1. Pt(100) without adsorbates, recoil ejection of Pt from the surface, outermost Pt atom (8 Pt–Pt bonds to the surface) given a recoil energy of 7.418 eV along the outward normal, 1.23 nm² cell, 0 K, single trajectory: r2SCAN molecular dynamics local moment μ_Pt (within atomic spheres, t = 214.26 fs) 1.37 μB, local moment μ_Pt (within atomic spheres, t = 286.26 fs) 1.50 μB